DD-RSH-CAM run on α-As₂Te₃ (C2/m, No. 12), Cd substitutional on As, at the 4i position with 6 Te nearest neighbours at 2.87 Å on average finished: nearest-neighbour Cd–Te distance, charge state -1 = 2.91 Å, displacement of Cd from the lattice site in charge state -1 = 0.16 Å